Computed values

| crystal | space group | system | theory | remark | excess energy with respect to bulk at 0 K [eV per atom] | energy relative to bulk, normalised to the nominal surface area (T = 0 K) [J/m2] |
|---|---|---|---|---|---|---|
| iridium monosilicide | Pnma, No. 62 | freestanding 1.33-nm-diameter nanowire oriented along the [010] direction, modeled as a periodic Ir16Si16 cell of 32 atoms | RPBE on rescaled r2SCAN geometries | not checked against measurements | 0.549 | 2.03 |